formula & space group & system & method & remark & density of states within about 0.2 eV of the Fermi energy [states/eV per atom] \\
\hline
Ga (elemental gallium) & - & (010) surface slab, t ≈ 12 Å, outermost Ga atoms replaced with In & vdW-DF-cx & doubtful & 0.398 \\
hexagonal Bi$_{3}$Se$_{3}$O & P6$_{3}$/m, no. 176 & (0001)-oriented surface, 6.0 Å thick layer & GAM & - & 0.513 \\
tetragonal Sc$_{3}$Zr & P4/mmm, no. 123 & (110)-oriented surface, 9.0 Å thick layer & DFT (LDA) & - & 1.725 \\
β-RhBi$_{2}$ & - & (110)-oriented surface, 9.7 Å thick layer & MVS & - & 0.336 \\